DFT results

the O-transfer step from adsorbed RuO(CH₂CHCH₂) to the Ru(0001) surface, RuO(CH₂CHCH₂)* → Ru(CH₂CHCH₂)* + O* was studied in RPBE//rev-vdW-DF2, where its activation barrier from the adsorbed reactant equals 0.03 eV.

Within r2SCAN+rVV10//rev-vdW-DF2, the O-transfer step from adsorbed CH₂CH(CH₂)O to the Mo(110) surface, CH₂CH(CH₂)O* → CH₂CHCH₂* + O* (remark: the same calculation in rev-vdW-DF2 missed its lab check) is found to have an activation barrier from the adsorbed reactant of 0.11 eV.